Computed values

| compound | space group | system | functional | remark | result |
|---|---|---|---|---|---|
| YNiSn | No. 157 | - | v2-sregTM | - | D(E) averaged from about 0.4 eV below to about 0.4 eV above EF 0.451 states/eV per atom |
| Pd4Pt5 | I4/mmm | - | EAM (force field) | - | B0 270 GPa |
| Zn₂SnSiO₆ | No. 5 | Bi_{Sn}, sublattice concentration 1/4 | mBJ | - | net spin magnetic moment per cell 1 μ_B; largest on-site spin moment 0.284 μ_B |
| CaHe2ZrF6 | Fm-3m | (110) surface, 9.0 Å film | HSE06 | - | mean distance to the closest neighbouring atom 2.246 angstrom; distance between the top and bottom atomic planes of the slab 9.258 angstrom; minimum nearest-neighbour distance 1.914 angstrom |
| Co₂PtNi₃ | No. 38 | (010) surface, 5.1 Å thick | optPBE-vdW | - | work function Φ 4.92 eV |
| MgSn₄Te₅ | No. 166 | (112̄0) surface, 4.4 Å thick | vdW-DF-cx | - | E_vac − E_VBM 4.98 eV |
| SrGeN2 | I-42d | (110) surface, 8.0 Å film | HSE06 | - | E_vac − E_VBM 4.70 eV |
| Sc₄GaAl₂N₇ | No. 8 | Pb_{Sc} (site 3 of 4), sublattice concentration 1/12 | r2SCAN+SOC | doubtful: it includes the strain energy of another functional's geometry | substitutional energy 8.63 eV |